According to LAK on r2SCAN geometries, a Zn atom (bonded to 4 O; 3.97 Å from the defect) at interstitial H (charge -1; as H on metal; nearest metals Zn at 1.8 Å, In at 1.8 Å, Zn at 3.2 Å, Ga at 3.4 Å and Ga at 3.7 Å) in amorphous In-Ga-Zn-O (In:Ga:Zn = 4:1:1) (remark: such values missed their lab check; a learned potential made the glass; usually not the lowest form at this charge; includes a lasting rearrangement of the glass) has a quadrupole coupling C_Q of ⁶⁷Zn of 17.2 MHz.
According to HSE06 on r2SCAN geometries, a Zn atom (neighbours O at 1.93, 1.96, 2.00 and 2.01 Å; nearest metal Zn at 2.77 Å; 2.16 Å from the defect) at an O vacancy (charge +2; the missing O was bonded to 2 Ga and 2 Zn; nearest metals Ga at 2.1 Å, Zn at 2.2 Å, Zn at 2.4 Å, Ga at 2.4 Å and Zn at 3.2 Å) in amorphous In-Ga-Zn-O (In:Ga:Zn = 2:1:3) (remark: such values missed their lab check; a learned potential made the glass) has a quadrupole coupling C_Q of ⁶⁷Zn of 23.9 MHz and a field-gradient asymmetry η of 0.30.
According to HSE06 on r2SCAN geometries, a Zn atom (bonded to 4 O; 3.86 Å from the defect) at interstitial H (charge -1; as a hydroxyl; nearest metals Ga at 2.2 Å, Ga at 2.5 Å, Zn at 2.6 Å, Zn at 2.6 Å and Zn at 2.9 Å) in amorphous Ga-Zn oxide (Ga:Zn = 1:5) (remark: such values missed their lab check; a learned potential made the glass; it may ionize in a larger cell; metals trap two of the electrons, and in HSE06 such forms are almost never as stable as charge +1) has a quadrupole coupling C_Q of ⁶⁷Zn of 23.4 MHz.
At the HSE06 on r2SCAN geometries level, a Zn atom (bonded to 3 O; to 4 O without the defect; 3.76 Å from the defect) at an O vacancy holding two H (charge +2; as one H on metal and a hydroxyl; the missing O was bonded to 4 Zn; nearest metals Zn at 1.7 Å, Zn at 2.0 Å, Zn at 2.2 Å, Zn at 2.6 Å and In at 3.1 Å) in a-In-Zn-O (cation ratio In:Zn = 1:5) (remark: such values missed their lab check; a learned potential made the glass; includes a lasting rearrangement of the glass) shows a quadrupole coupling C_Q of ⁶⁷Zn of 50.0 MHz.
At the LAK on r2SCAN geometries level, a Zn atom (bonded to 3 O; to 4 O without the defect; 1.71 Å from the defect) at an O vacancy holding one H (charge -1; as H on metal; the missing O was bonded to 1 In, 2 Ga and 1 Zn; nearest metals Ga at 1.5 Å, Zn at 1.7 Å, In at 2.4 Å, Ga at 2.5 Å and Ga at 2.9 Å) in InGaZnO4 in the amorphous phase (remark: such values missed their lab check; a learned potential made the glass; it may ionize in a larger cell; metals trap two of the electrons, and in HSE06 such forms are almost never as stable as charge +1) shows a quadrupole coupling C_Q of ⁶⁷Zn of 21.0 MHz.
According to HSE06 on r2SCAN geometries, a Zn atom (with a share of the trapped electrons; neighbours O at 1.94 and 1.94 Å; nearest metal Ga at 2.47 Å; 1.29 Å from the defect) at an O vacancy (charge 0; the missing O was bonded to 1 Ga and 2 Zn; nearest metals Zn at 1.3 Å, Ga at 1.6 Å, Zn at 2.2 Å, Zn at 3.4 Å and Ga at 3.4 Å) in a-Ga-Zn-O (cation ratio Ga:Zn = 1:2) (remark: such values missed their lab check; a learned potential made the glass) has a quadrupole coupling C_Q of ⁶⁷Zn of 43.1 MHz and a field-gradient asymmetry η of 0.39.
At the HSE06 on r2SCAN geometries level, a Zn atom (bonded to 5 O; 2.63 Å from the defect) at interstitial H (charge -1; as a hydroxyl; nearest metals In at 2.6 Å, Zn at 2.6 Å, Zn at 2.6 Å, In at 2.7 Å and In at 2.8 Å) in amorphous In-Ga-Zn-O (In:Ga:Zn = 2:1:2) (remark: such values missed their lab check; a learned potential made the glass; it may ionize in a larger cell; metals trap two of the electrons, and in HSE06 such forms are almost never as stable as charge +1) shows a quadrupole coupling C_Q of ⁶⁷Zn of 14.1 MHz.
According to LAK on r2SCAN geometries, a Zn atom (bonded to 4 O; 3.64 Å from the defect) at interstitial H (charge -1; as a hydroxyl; nearest metals Ga at 2.3 Å, Ga at 2.3 Å, Zn at 3.0 Å, Ga at 3.0 Å and Ga at 3.1 Å) in a-Ga-Zn-O (cation ratio Ga:Zn = 5:1) (remark: such values missed their lab check; a learned potential made the glass; the structure isn't a minimum in HSE06; metals trap two of the electrons) has a quadrupole coupling C_Q of ⁶⁷Zn of 23.6 MHz.
According to HSE06 on r2SCAN geometries, a Zn atom (bonded to 4 O; 3.73 Å from the defect) at an O vacancy holding one H (charge -1; as H on metal; the missing O was bonded to 1 Ga and 2 Zn; nearest metals Ga at 1.8 Å, Zn at 1.9 Å, Zn at 2.5 Å, Ga at 2.9 Å and Zn at 3.4 Å) in amorphous In-Ga-Zn-O (In:Ga:Zn = 1:3:6) (remark: such values missed their lab check; a learned potential made the glass; it may ionize in a larger cell; metals trap two of the electrons, and in HSE06 such forms are almost never as stable as charge +1) has a quadrupole coupling C_Q of ⁶⁷Zn of -17.1 MHz.
According to r2SCAN with semicore states, a Zn atom (bonded to 4 O at 1.93 to 2.02 Å) in a-Ga-Zn-O (cation ratio Ga:Zn = 2:1) (defect-free quenched configuration #3) (remark: such values missed their lab check; a learned potential made the glass) has a quadrupole coupling C_Q of ⁶⁷Zn of 24.9 MHz.
According to r2SCAN, a Zn atom (bonded to 4 O; 3.61 Å from the defect) at interstitial H (charge -1; as H on metal; nearest metals In at 1.9 Å, In at 1.9 Å, In at 3.2 Å, In at 3.2 Å and In at 3.5 Å) in a-In-Zn-O (cation ratio In:Zn = 5:1) (remark: such values missed their lab check; a learned potential made the glass; usually not the lowest form at this charge; includes a lasting rearrangement of the glass; the sign means little, as η is near 1) has a quadrupole coupling C_Q of ⁶⁷Zn of -16.7 MHz and a field-gradient asymmetry η of 0.92.
According to HSE06 on r2SCAN geometries, a Zn atom (bonded to 5 O; 3.74 Å from the defect) at an O vacancy holding two H (charge 0; as two H on metals; the missing O was bonded to 2 Ga and 1 Zn; nearest metals Ga at 1.7 Å, Ga at 2.0 Å, Zn at 2.4 Å, Zn at 3.0 Å and Zn at 3.3 Å) in amorphous Ga-Zn oxide (Ga:Zn = 1:1) (remark: such values missed their lab check; a learned potential made the glass) has a quadrupole coupling C_Q of ⁶⁷Zn of -33.5 MHz.
At the HSE06 on r2SCAN geometries level, a Zn atom (bonded to 4 O; 2.42 Å from the defect) at interstitial H (charge -1; as H on metal; nearest metals Zn at 1.6 Å, In at 2.2 Å, Zn at 2.4 Å, In at 3.1 Å and Zn at 3.1 Å) in amorphous In-Zn oxide (In:Zn = 1:2) (remark: such values missed their lab check; a learned potential made the glass; usually not the lowest form at this charge) shows a quadrupole coupling C_Q of ⁶⁷Zn of -18.4 MHz.
According to HSE06 on r2SCAN geometries, a Zn atom (bonded to 4 O; 2.25 Å from the defect) at an O vacancy holding two H (charge +2; as one H on metal and a hydroxyl; the missing O was bonded to 2 In and 2 Zn; nearest metals Zn at 1.9 Å, In at 2.1 Å, Zn at 2.6 Å, In at 3.0 Å and In at 3.6 Å) in a-In-Zn-O (cation ratio In:Zn = 1:1) (remark: such values missed their lab check; a learned potential made the glass) has a quadrupole coupling C_Q of ⁶⁷Zn of 15.8 MHz.
According to HSE06 on r2SCAN geometries, a Zn atom (bonded to 4 O; 3.85 Å from the defect) at interstitial H (charge -1; as a hydroxyl; nearest metals In at 2.3 Å, Zn at 2.5 Å, In at 2.5 Å, In at 2.7 Å and Zn at 3.0 Å) in amorphous In-Ga-Zn-O (In:Ga:Zn = 5:1:3) (remark: such values missed their lab check; a learned potential made the glass; metals trap two of the electrons, and in HSE06 such forms are almost never as stable as charge +1; includes a lasting rearrangement of the glass) has a quadrupole coupling C_Q of ⁶⁷Zn of 21.0 MHz.
At the HSE06 on r2SCAN geometries level, a Zn atom (bonded to 4 O; 2.41 Å from the defect) at interstitial H (charge -1; as a hydroxyl; nearest metals Zn at 2.4 Å, Zn at 2.5 Å, Zn at 2.6 Å, Zn at 2.7 Å and In at 2.8 Å) in amorphous In-Ga-Zn-O (In:Ga:Zn = 1:1:2) (remark: such values missed their lab check; a learned potential made the glass; it may ionize in a larger cell; metals trap two of the electrons, and in HSE06 such forms are almost never as stable as charge +1) shows a quadrupole coupling C_Q of ⁶⁷Zn of -32.3 MHz.
At the r2SCAN level, a Zn atom (bonded to 5 O; to 4 O without the defect; 2.74 Å from the defect) at interstitial H (charge -1; as H on metal; nearest metals Zn at 1.8 Å, Ga at 1.8 Å, Zn at 2.2 Å, Zn at 2.5 Å and Zn at 2.7 Å) in amorphous In-Ga-Zn-O (In:Ga:Zn = 1:1:4) (remark: such values missed their lab check; a learned potential made the glass; usually not the lowest form at this charge) shows a quadrupole coupling C_Q of ⁶⁷Zn of -18.9 MHz and a field-gradient asymmetry η of 0.58.
At the HSE06 on r2SCAN geometries level, a Zn atom (bonded to 4 O; 2.40 Å from the defect) at interstitial H (charge +1; as a hydroxyl; nearest metals Zn at 2.4 Å, Zn at 2.4 Å, Zn at 2.5 Å, Zn at 2.5 Å and In at 3.0 Å) in a-In-Zn-O (cation ratio In:Zn = 1:3) (remark: such values missed their lab check; a learned potential made the glass; includes a lasting rearrangement of the glass; the sign means little, as η is near 1) shows a quadrupole coupling C_Q of ⁶⁷Zn of -22.5 MHz.
According to LAK on r2SCAN geometries, a Zn atom (bonded to 4 O; 2.77 Å from the defect) at interstitial H (charge -1; as a hydroxyl; nearest metals Ga at 2.4 Å, Ga at 2.7 Å, Ga at 2.7 Å, In at 2.7 Å and In at 2.8 Å) in amorphous In-Ga-Zn-O (In:Ga:Zn = 1:3:2) (remark: such values missed their lab check; a learned potential made the glass; metals trap two of the electrons, and in HSE06 such forms are almost never as stable as charge +1) has a quadrupole coupling C_Q of ⁶⁷Zn of 17.2 MHz.